Na2SrI4 in Cmmm; r²SCAN+rVV10; net spin moment 0.0 Bohr magnetons per atom
tetragonal AlCuFe in P4/nmm; r2SCAN meta-GGA; net spin moment 0.8 Bohr magnetons per atom
triclinic Mo₁₂O₄₈Sc₇W in P1; r2SCAN meta-GGA; net spin moment 0.0 Bohr magnetons per atom
MnP-type PdSi; DFT-LDA; net spin moment 0.0 Bohr magnetons per atom
tetragonal Ba₁₆Hf₇O₃₂Ti in P4/mmm; PBE0; net spin moment 0.0 Bohr magnetons per atom
tetragonal Pd₆SbSn in P4/mmm; DFT (PBEsol); net spin moment 0.0 Bohr magnetons per atom
Sc2TlP in R-3m; r²SCAN+rVV10; net spin moment 0.0 Bohr magnetons per atom
rhombohedral I₃LiMn in R3̄; r²SCAN+U; net spin moment 0.0 Bohr magnetons per atom
cubic OsTa₂W in Fm3̄m; r2SCAN meta-GGA; net spin moment 0.0 Bohr magnetons per atom
La15Mo8SbO48 in Cm; HSE06 hybrid DFT; net spin moment 0.0 Bohr magnetons per atom
tetragonal Be₇MgSb₁₆Sn₈ in I4̄; HSEsol; net spin moment 0.0 Bohr magnetons per atom
beta-B₄CuO₇; r²SCAN+U+rVV10; net spin moment 0.0 Bohr magnetons per atom
tetragonal Fe₇O₁₂Zn₂ in I4₁/amd; r²SCAN+U; net spin moment 1.2 Bohr magnetons per atom
Y2Hf2N3 in R-3m; r2SCAN meta-GGA (remark: the magnetic order is undecided); net spin moment 0.1 Bohr magnetons per atom
Bi2SiO5 in Cmcm; r2SCAN meta-GGA; net spin moment 0.0 Bohr magnetons per atom
orthorhombic Ga₂GeRh₅ in Pbam; r2SCAN meta-GGA; net spin moment 0.0 Bohr magnetons per atom
monoclinic Mg₂MoO₅ in C2/m; r2SCAN meta-GGA; net spin moment 0.0 Bohr magnetons per atom
Ti3SiN2 in P63/mmc; r2SCAN meta-GGA; net spin moment 0.0 Bohr magnetons per atom
ScIn(BO3)2 in R-3; r2SCAN meta-GGA; net spin moment 0.0 Bohr magnetons per atom
tetragonal CdMg₃S₄ in I4̄2m; r²SCAN+rVV10; net spin moment 0.0 Bohr magnetons per atom
DyNi47Cu16 in I4/mmm; r2SCAN meta-GGA (remark: 4f moments left out); net spin moment 0.4 Bohr magnetons per atom
orthorhombic Au₅Ca₂Zn₅ in Pmmm; r2SCAN meta-GGA; net spin moment 0.0 Bohr magnetons per atom
HfZr5C5 in Cm; r2SCAN meta-GGA; net spin moment 0.0 Bohr magnetons per atom
monoclinic Ba₁₂O₄₈PtSr₄Ti₁₅ in Cm; r²SCANh; net spin moment 0.0 Bohr magnetons per atom